## gas-phase dissociation GeHMe2⁺ → GeMe2⁺ + H
ωB97M-V//ωB97X-D3(BJ) results
remark: not checked against measurements
dissociation energy at 0 K: 3.38 eV

## bare a-Al2O3, reaction Al* + SiF4(g) → [1 Si in Al's place, with 1 F adsorbed]* + AlF3(g) at a top Al atom (originally bonded to 3 O), 1.11 nm² cell
rev-vdW-DF2//r2SCAN+rVV10 results
remark: not checked against measurements; one patch of a glass that a learned potential made
reaction energy of the conversion: -0.45 eV

## α-cristobalite SiO2(101) with 4.9 single silanols per nm², etch step (*CH2)(*O)2SiF + HCl(g) → (*CH2)(*O)SiClF + *OH (HCl breaking the Si-O back bond; CH2 in place of one of the site's O neighbours), 1.63 nm² cell
transition-state theory on HSE06-D3(BJ)//r2SCAN+rVV10 with a CCSD(T) cluster correction results
remark: r2SCAN+rVV10 missed its lab check on barriers
log10 of the rate of crossing the barrier in s⁻¹ (from the gas at 1 Torr, per free site, 25 °C): -22.1
log10 of the rate of crossing the barrier in s⁻¹ (from the gas at 1 Torr, per free site, 250 °C): -11.6
log10 of the rate of crossing the barrier in s⁻¹ (from the gas at 1 Torr, per free site, 600 °C): -6.0
log10 of the rate constant of crossing the barrier in s⁻¹ (from the adsorbed state, 25 °C): -17.4
log10 of the rate constant of crossing the barrier in s⁻¹ (from the adsorbed state, 250 °C): -4.7
log10 of the rate constant of crossing the barrier in s⁻¹ (from the adsorbed state, 600 °C): 2.0

## interstitial O at a high-Σ asymmetric grain boundary in bcc W (Σ75, (3 -4 0)/(2 -11 10), 52.2°), site ranked 106 of 117 from the most stable by a learned potential, 0.66 solute atoms per nm²
PBEsol + Landauer transport results
remark: the same calculation in r2SCAN missed its lab check on pure metals' clean boundaries; it moved off that site as it relaxed
specific resistance added to the clean boundary's: 0.070 fΩ m²
specific resistance: 1.55 fΩ m²
mean electron reflection probability (incident from the (3 -4 0) grain): 57.7 %
mean electron reflection probability (incident from the (2 -11 10) grain): 58.3 %
Landauer conductance per area: 0.3753 ×10¹⁵ S/m²

## reduced-density amorphous InGaZnO4 (ρ = 5.53 g cm⁻³), O atom (of a hydroxyl; neighbours Ga at 1.86 Å (which has 4 O), Ga at 1.90 Å (4 O); H at 1.033 Å; 1.03 Å from the defect) at interstitial H (charge +1; as a hydroxyl; nearest metals Ga at 2.3 Å, Ga at 2.3 Å, Zn at 2.5 Å, In at 2.9 Å and In at 3.0 Å), 1 eV broadening, energy scale calibrated to ZnO's measured peak
r2SCAN with half a core hole results
remark: not checked against measurements; a learned potential made the glass; includes a lasting rearrangement of the glass
peak cross-section of the O K-edge absorption (1st of 2 peaks): 1.06 Mb
peak cross-section of the O K-edge absorption (2nd of 2 peaks): 1.65 Mb

## Y-doped m-HfO2 (space group P21/c), 6.25 cat.% Y, with 1.56% compensating and 1.56% uncompensated vacancies on the O sites, stress-free, one quasi-random Hf30Y2O62 cell
r2SCAN+rVV10 results
remark: not checked against measurements
Hill bulk modulus: 181 GPa
Hill shear modulus: 97 GPa

## pair of neutral Ti and Hg atoms in vacuum, lowest electronic state found, the interaction energy over the bare nuclei's repulsion
scalar-relativistic r2SCAN results
remark: not checked against measurements
screening function (0.3 Å apart): 0.117
screening function (0.35 Å apart): 0.0913
screening function (0.4 Å apart): 0.0715
screening function (0.45 Å apart): 0.0567
screening function (0.5 Å apart): 0.0457
screening function (0.6 Å apart): 0.0307

## phosphorus adatom on a free-standing trigonal-prismatic (2H) MoTe2 monolayer
r2SCAN+rVV10 results
most stable charge with Fermi level in mid gap: 0.00 e

## bare Pt(111), one impact of a neutral 6.8 eV Xe atom, incident at 30° from the normal, on a line that passes 0.92 Å from Pt at the top and 1.86 Å from Pt at the top, slab at 0 K
r2SCAN molecular dynamics results
remark: not checked against measurements; one trajectory, not a mean
kinetic energy of the reflected Xe: 2.45 eV
share of its energy that the reflected Xe keeps: 36.0 %
exit angle of the reflected Xe (from the normal): 37 degrees
scattering angle of the reflected Xe (from its incident direction): 115 degrees

## trigonal Te in P3121, interstitial Cu
HSE06 results
distance from the Cu atom to its nearest neighbour, Te (charge +1): 2.61 Å

## gaseous CoF2(NH2), name: amidodifluorocobalt
binary-encounter-Bethe (BEB) theory on Hartree-Fock orbitals with an ωB97M-V threshold results
remark: not checked against measurements; Hartree-Fock's electronic state may differ from DFT's
electron-impact ionization rate coefficient (Maxwellian electrons, kT = 2 eV): 5.6e-17 m³/s
electron-impact ionization rate coefficient (Maxwellian electrons, kT = 3 eV): 5.6e-16 m³/s
electron-impact ionization rate coefficient (Maxwellian electrons, kT = 5 eV): 4.7e-15 m³/s
electron-impact ionization rate coefficient (Maxwellian electrons, kT = 10 eV): 3.2e-14 m³/s

## NiCl2(10-14), reaction Ni* + 2 Cl* + CH3CN(g) → Ni vacancy + NiCl2(CH3CN)(g) at a top Ni atom (originally bonded to 5 Cl), 1.44 nm² cell
RPBE//r2SCAN+rVV10 results
remark: not checked against measurements
overall reaction energy per atom removed: 0.80 eV

## gas-phase DEA reaction WO2I + e⁻ → WO2 + I⁻
ωB97M-V//ωB97X-D3(BJ) results
remark: not checked against measurements; spin-contaminated
thermochemical threshold energy at 0 K: 0.41 eV

## amorphous In-Ga oxide (In:Ga = 2:1), In atom (bonded to 6 O; 3.77 Å from the defect) at an O vacancy (charge +2; the missing O was bonded to 2 In and 1 Ga; nearest metals Ga at 1.8 Å, In at 2.5 Å, In at 2.6 Å, In at 2.9 Å and In at 3.4 Å)
LAK on r2SCAN geometries results
remark: such values missed their lab check, which had only other elements; a learned potential made the glass; includes a lasting rearrangement of the glass
quadrupole coupling C_Q of ¹¹⁵In: -164 MHz

## GaAs in F-43m, #216, in tension along [211], other stresses relaxed
r2SCAN results
transverse strain (perpendicular to the load and to [01-1], at 1% tensile strain): -0.1 %
transverse strain (perpendicular to the load and to [01-1], at 2.5% tensile strain): -0.4 %
transverse strain (perpendicular to the load and to [01-1], at 5% tensile strain): -0.8 %
transverse strain (perpendicular to the load and to [01-1], at 7.5% tensile strain): -1.2 %
transverse strain (perpendicular to the load and to [01-1], at 10% tensile strain): -1.7 %
transverse strain (perpendicular to the load and to [01-1], at 12.5% tensile strain): -2.0 %

## NH(ads) on Al3Sc(111), mixed Al–Sc termination, 1.16 nm² cell
r2SCAN+rVV10//rev-vdW-DF2 results
remark: not checked against measurements; lies above a mixture of thinner and denser layers in rev-vdW-DF2
mean formation energy per adsorbate (8.6 per nm², against NH3(g) and H2(g)): -1.24 eV
mean formation energy per adsorbate (12.1 per nm², against NH3(g) and H2(g)): -1.15 eV

## dissociation step *RuO(OH) → *RuO + *OH on the (0001) facet of Ru
RPBE//rev-vdW-DF2 results
activation barrier from the adsorbed reactant: 0.74 eV

## ZrB2 in P6/mmm, #191, H bound to the B vacancy, H next to 1 B
r2SCAN results
remark: rough, from a coarse k-mesh
relaxation volume: 1.6 Å³

## Mg single atom on pristine GaS monolayer, free-standing, where it lands
r2SCAN+rVV10 results
remark: this method missed its lab check
distance from the sheet's mid-plane: 5.59 Å

## otherwise H-terminated Si(110), reaction H2Se(g) → SeH* + H* (dissociative adsorption) at two bonded surface atoms (bare Si and bare Si), 1.25 nm² cell
transition-state theory on RPBE//r2SCAN+rVV10 results
remark: r2SCAN+rVV10 missed its lab check on barriers
log10 of the rate of crossing the barrier in s⁻¹ (from the gas at 1 Torr, per free site, 1000 °C): 2.6

## unsupported (11-20) slab of corundum-type α-Ga2O3 (space group R-3c) containing 6 cation layers, indexed on a 5.0 × 5.0 × 13.4 Å cell, with 2 H2O taken up on each face per 39 Å² cell
r2SCAN+rVV10 results
remark: not checked against measurements; sensitive to the arrangement of H
magnitude of the difference between its faces' vacuum levels: 0.00 eV
change in ionisation energy from the bare film (from the bulk band edge, mean of both faces): -1.77 eV

## the reaction SiCl3I* → SiCl3* + I* on Si-terminated tetragonal MoSi2(112)
harmonic transition-state theory on r2SCAN+rVV10//rev-vdW-DF2 results
remark: the same calculation in rev-vdW-DF2 missed its lab check on barriers
log10 of the forward rate constant in s⁻¹ (200 °C): 7.2
log10 of the forward rate constant in s⁻¹ (300 °C): 8.2
log10 of the forward rate constant in s⁻¹ (400 °C): 8.8
log10 of the backward rate constant in s⁻¹ (300 °C, per site at unit coverages): -6.9
log10 of the reaction probability per collision from the gas (300 °C): -4.3

## breakdown of CNH already adsorbed on Si-terminated Mo5Si3(110) into NH* and adsorbed C
harmonic transition-state theory on optB88-vdW//rev-vdW-DF2 results
remark: the same calculation in rev-vdW-DF2 missed its lab check on barriers
log10 of the forward rate constant in s⁻¹ (200 °C): -2.2
log10 of the forward rate constant in s⁻¹ (300 °C): 0.4
log10 of the forward rate constant in s⁻¹ (400 °C): 2.2
log10 of the backward rate constant in s⁻¹ (300 °C, per site at unit coverages): -4.0

## *SiH3I → *SiH3 + *I on the Ni/Si-terminated NiSi(111) facet
r2SCAN+rVV10//rev-vdW-DF2 results
remark: the same calculation in rev-vdW-DF2 missed its lab check; the saddle is mainly another motion than the bond's breaking
activation barrier from the adsorbed reactant: 0.23 eV
energy of the transition state relative to the gas-phase reactant: -0.36 eV